sinoite (Si<sub>2</sub>N<sub>2</sub>O), point defect V<sub>O</sub>, -1 charge state, S = 1/2, symmetry close to C1 | PBEsol on HSE06 geometries | total nitrogen spin population 0.26 electrons | total oxygen spin population 0.07 electrons | total silicon spin population 0.67 electrons
beta-Si<sub>3</sub>N<sub>4</sub> [P6<sub>3</sub>/m], point defect P<sub>Si</sub>, 0 charge state, S = 1/2, symmetry close to C1 | DD-PBE0 on HSE06 geometries (remark: this charge is never the stable one) | total nitrogen spin population 0.37 electrons | total phosphorus spin population 0.38 electrons | total silicon spin population 0.25 electrons
α-quartz SiO2 [P3221], N on O's site next to Sn on Si's site, charge 0, spin 1/2, about C1 symmetry | HSE06 | total nitrogen spin population 0.92 electrons | total oxygen spin population 0.08 electrons | total silicon spin population 0.01 electrons | total tin spin population 0.00 electrons
wurtzite ZnO [P6<sub>3</sub>mc], V<sub>O</sub>–N<sub>O</sub> complex, spin-1/2 center with charge 0, near-Cs symmetry | DD-PBE0 on HSE06 geometries (remark: this charge is never the stable one) | total nitrogen spin population 0.07 electrons | total oxygen spin population 0.30 electrons | total zinc spin population 0.63 electrons
diamond cubic Si, Sn<sub>Si</sub>–N<sub>Si</sub> complex, 0 charge state, S = 1/2, near-C3v symmetry | r²SCAN on HSE06 geometries | total nitrogen spin population 0.12 electrons | total silicon spin population 0.54 electrons | total tin spin population 0.34 electrons
monoclinic ZrO<sub>2</sub> [P2<sub>1</sub>/c], point defect N<sub>O</sub>, S = 1/2 center of charge +2 and roughly C1 symmetry, on the O site coordinated by 3 Zr at 2.09 Å on average | DD-PBE0 on HSE06 geometries | total nitrogen spin population 0.77 electrons | total oxygen spin population 0.23 electrons | total zirconium spin population 0.01 electrons
rutile SnO<sub>2</sub> [P4<sub>2</sub>/mnm], V<sub>O</sub>–N<sub>O</sub> complex, charge state +2, total spin 1/2, approximate point group C2v | DD-PBE0 on HSE06 geometries | total nitrogen spin population 0.94 electrons | total oxygen spin population 0.09 electrons | total tin spin population -0.03 electrons